Formula; Space group; Theory; Remark; Formation energy [eV atom⁻¹]
ordered Al₀.₈₇₅In₀.₁₂₅N; Cmmm, orthorhombic; PET-MAD-S 1.6 (machine-learned potential); -; -1.2
Ca₂FeSi₂O₇; P4̄2₁m, tetragonal; PBE+U; -; -3.1
Ba₂TiTaO₆; P4/mmm, tetragonal; r2SCAN meta-GGA; doubtful: it includes the strain energy of another functional's geometry; -3.3
PdPtSbP; P3m1, trigonal; DFT-LDA; doubtful: it includes the strain energy of another functional's geometry; -0.3